Within r2SCAN+U, VCrO$_{3}$ [Cmcm] is found to have a max. atomic moment of 2.14 Bohr magnetons, a magnetization of 0.00 T and an energy of the lowest non-ferromagnetic order relative to the ferromagnetic state of -25 meV per magnetic atom. Fe$_{2}$LiF$_{6}$ [P4$_{2}$nm] was studied in r2SCAN+U, where its max. atomic moment equals 4.08 Bohr magnetons, its magnetization equals 0.00 T and its energy of the lowest non-ferromagnetic order relative to the ferromagnetic state equals -36 meV per magnetic atom. Within r2SCAN+U, LiFeO$_{2}$ (lithium iron(III) oxide) [P-4n2] is found to have a max. atomic moment of 3.95 Bohr magnetons, a magnetization of 0.00 T and an energy of the lowest non-ferromagnetic order relative to the ferromagnetic state of -196 meV per magnetic atom. As measured, LiFeO2 (tetragonal, I41/amd) has an ordered moment of 4.5 μB (for Fe, 77 K). Within r2SCAN, SnZnNiMn$_{6}$ [P3m1] is found to have a max. atomic moment of 3.85 Bohr magnetons, a magnetization of 0.00 T, an abs((N_↑ − N_↓)/(N_↑ + N_↓)) at E$_{F}$ of 0.0 % and an energy of the lowest non-ferromagnetic order relative to the ferromagnetic state of -170 meV per magnetic atom.